Simulation summary

hexagonal Ni2In; PBEsol; DOS within ~0.2 eV of E_F: 0.683 states/eV per atom
CaHgGe in P6_3/mmc, no. 194; LDA; DOS within ~0.2 eV of E_F: 0.177 states/eV per atom
BeHgGe2N4 in C222, no. 21; mBEEF; DOS within ~0.2 eV of E_F: 0.170 states/eV per atom
Ni4In in Imma, no. 74; LDA; DOS within ~0.2 eV of E_F: 1.213 states/eV per atom; spin polarization P close to the Fermi level: -26.43 %; highest spin moment of any atom: 0.239 μB
SrLi4Ge3 in P4/mmm, no. 123, same cell size and shape as SrMg4Ge3; PBEsol; DOS within ~0.2 eV of E_F: 0.494 states/eV per atom
TiReSe4 in P2/m, no. 10; vdW-DF; DOS within ~0.2 eV of E_F: 0.526 states/eV per atom
FeCo5Ga2 in I4/mmm, no. 139, +2% strain applied along the [100] axis; r2SCAN; DOS within ~0.2 eV of E_F: 0.543 states/eV per atom; spin polarization P close to the Fermi level: -42.29 %; highest spin moment of any atom: 3.012 μB
YAu3Si2 in P6/mmm, no. 191; PBEsol; DOS within ~0.2 eV of E_F: 0.424 states/eV per atom
TaS2 in R-3m, -3% uniaxial strain along [11-20]; r2SCAN+rVV10; DOS within ~0.2 eV of E_F: 0.468 states/eV per atom; mean Fermi speed: 5.659 10⁵ m/s
Ni2Pd4Ge3 in Amm2, +2% biaxial strain in the (001) plane, other dimensions held; PBEsol; DOS within ~0.2 eV of E_F: 0.346 states/eV per atom; E_strained − E_unstrained: 11.59 meV/atom; average in-plane normal stress (+ tensile, − compressive): 6.556 GPa
Cu4ZnSn in P-1, no. 2; PBEsol (remark: doubtful: it relaxed to a cell whose proportions differ from the given one's by over 8%); DOS within ~0.2 eV of E_F: 0.261 states/eV per atom
Nb, (110) plane strained biaxially by -1.6%; r2SCAN+rVV10; DOS within ~0.2 eV of E_F: 1.461 states/eV per atom; mean Fermi speed: 5.774 10⁵ m/s; E_strained − E_unstrained: 4.654 meV/atom; average in-plane normal stress (+ tensile, − compressive): -2.454 GPa
Sr2IrGa2 in C2/m; PBEsol; DOS within ~0.2 eV of E_F: 0.607 states/eV per atom
Hf5MoRu4 in P4/mmm, no. 123; optB88-vdW; DOS within ~0.2 eV of E_F: 0.479 states/eV per atom
TiCo7 in Fm-3m, no. 225; optB86b-vdW (remark: doubtful); DOS within ~0.2 eV of E_F: 1.270 states/eV per atom; spin polarization P close to the Fermi level: -53.11 %; highest spin moment of any atom: 1.577 μB
Pt2Mo-type VNi2 in Immm, no. 71, (001) plane strained biaxially by +1.2%; PBEsol; DOS within ~0.2 eV of E_F: 0.887 states/eV per atom; mean Fermi speed: 3.404 10⁵ m/s; E_strained − E_unstrained: 4.505 meV/atom; average in-plane normal stress (+ tensile, − compressive): 5.205 GPa